First-principles data

Hf3Pd4Si4 (Immm, #71), lattice fixed to that of Nb3Pd4Si4 | r2SCAN meta-GGA | Hill shear modulus: 106.0 GPa | aggregate Young's modulus Y (VRH): 273.3 GPa | Poisson's ratio (Voigt–Reuss–Hill average): 0.289 | polycrystalline longitudinal sound velocity: 5.795 km s⁻¹ | shear sound speed (polycrystalline): 3.159 km s⁻¹ | θ_D from elastic constants: 423.0 K
Ca2AuP (R3m, #160) | DFT (PBEsol) | Hill shear modulus: 18.95 GPa | aggregate Young's modulus Y (VRH): 49.45 GPa | elastic tensor component C11: 70.23 GPa | elastic tensor component C12: 32.20 GPa | elastic tensor component C13: 28.97 GPa
SrPbTe2 (P4/mmm, #123) | optB88-vdW | Hill shear modulus: 21.93 GPa | aggregate Young's modulus Y (VRH): 55.48 GPa | elastic tensor component C11: 67.16 GPa | elastic tensor component C12: 38.09 GPa | elastic tensor component C13: 10.46 GPa
LiLuF4 (P2/c, #13) | SevenNet-0+D3(BJ) (machine-learned potential) | Hill shear modulus: 20.12 GPa | aggregate Young's modulus Y (VRH): 56.21 GPa | structural energy difference relative to the I41/a form: 21.76 meV/atom | Poisson's ratio (Voigt–Reuss–Hill average): 0.397 | polycrystalline longitudinal sound velocity: 4.313 km s⁻¹ | shear sound speed (polycrystalline): 1.782 km s⁻¹
V2Al5Fe (Cmmm, #65) | MACE-MPA-0 (machine-learned potential) | Hill shear modulus: 54.91 GPa | aggregate Young's modulus Y (VRH): 142.5 GPa | Poisson's ratio (Voigt–Reuss–Hill average): 0.298 | polycrystalline longitudinal sound velocity: 6.660 km s⁻¹ | shear sound speed (polycrystalline): 3.574 km s⁻¹ | θ_D from elastic constants: 491.5 K
CsOsF6 (R-3m) | DFT (PBEsol) | Hill shear modulus: 5.94 GPa | aggregate Young's modulus Y (VRH): 15.72 GPa | elastic tensor component C11: 28.87 GPa | elastic tensor component C12: 11.77 GPa | elastic tensor component C13: 5.86 GPa | elastic tensor component C33: 28.75 GPa
Si3Bi4 (P-43m, #215) | DFT (PBEsol) | Hill shear modulus: 17.99 GPa | aggregate Young's modulus Y (VRH): 47.36 GPa | elastic tensor component C11: 61.27 GPa | elastic tensor component C12: 33.95 GPa | elastic tensor component C44: 21.62 GPa | Poisson's ratio (Voigt–Reuss–Hill average): 0.317
CuInGe2O6 (R3, #146) | MACE-MPA-0 (machine-learned potential) | Hill shear modulus: 56.62 GPa | aggregate Young's modulus Y (VRH): 148.9 GPa | elastic tensor component C11: 285.5 GPa | elastic tensor component C12: 129.0 GPa | elastic tensor component C13: 71.93 GPa | elastic tensor component C33: 162.8 GPa
CdPbPSb (I2_12_12_1, #24) | PET-OMat-S (machine-learned potential) | Hill shear modulus: 13.28 GPa | aggregate Young's modulus Y (VRH): 35.70 GPa | Poisson's ratio (Voigt–Reuss–Hill average): 0.344 | polycrystalline longitudinal sound velocity: 3.048 km s⁻¹ | shear sound speed (polycrystalline): 1.485 km s⁻¹ | θ_D from elastic constants: 155.5 K
Ca2ZnWO6 (Fm-3m, #225) | DFT (PBEsol) | Hill shear modulus: 51.94 GPa | aggregate Young's modulus Y (VRH): 140.4 GPa | elastic tensor component C11: 254.1 GPa | elastic tensor component C12: 109.3 GPa | elastic tensor component C44: 41.48 GPa
Zr2NiSbP (P6_3/mmc, #194) | MACE-MPA-0 (machine-learned potential) | Hill shear modulus: 66.95 GPa | aggregate Young's modulus Y (VRH): 172.5 GPa | elastic tensor component C11: 229.4 GPa | elastic tensor component C12: 94.33 GPa | elastic tensor component C13: 102.4 GPa | elastic tensor component C33: 172.9 GPa
Hf2Ir2Co2InZn (P-4m2, #115) | PET-OMat-S (machine-learned potential) | Hill shear modulus: 66.06 GPa | aggregate Young's modulus Y (VRH): 174.6 GPa | elastic tensor component C11: 291.1 GPa | elastic tensor component C12: 97.44 GPa | elastic tensor component C13: 114.9 GPa | elastic tensor component C33: 233.4 GPa
Li2HgSnS2Se2 (Fmm2, #42) | PET-MAD-S 1.6 (machine-learned potential) | Hill shear modulus: 16.96 GPa | aggregate Young's modulus Y (VRH): 44.08 GPa | Poisson's ratio (Voigt–Reuss–Hill average): 0.299 | polycrystalline longitudinal sound velocity: 3.554 km s⁻¹ | shear sound speed (polycrystalline): 1.901 km s⁻¹ | θ_D from elastic constants: 217.5 K
MnGe4S5 (I4, #79) | DFT (PBEsol) (remark: not the ground state) | Hill shear modulus: 36.79 GPa | aggregate Young's modulus Y (VRH): 90.55 GPa | elastic tensor component C11: 157.4 GPa | elastic tensor component C12: 29.61 GPa | elastic tensor component C13: 2.82 GPa | elastic tensor component C33: 126.7 GPa
ordered Ba0.25Ca0.75Se (Cmmm, #65), lattice fixed to that of BaCa3S4 | r2SCAN meta-GGA | Hill shear modulus: 38.14 GPa | aggregate Young's modulus Y (VRH): 98.00 GPa | Poisson's ratio (Voigt–Reuss–Hill average): 0.285 | polycrystalline longitudinal sound velocity: 5.232 km s⁻¹ | shear sound speed (polycrystalline): 2.869 km s⁻¹
PbCdSe2 (Pmmn), on the lattice of PbZnSe2 | r2SCAN+rVV10 | Hill shear modulus: 18.62 GPa | aggregate Young's modulus Y (VRH): 49.12 GPa | Poisson's ratio (Voigt–Reuss–Hill average): 0.319 | polycrystalline longitudinal sound velocity: 3.089 km s⁻¹ | shear sound speed (polycrystalline): 1.592 km s⁻¹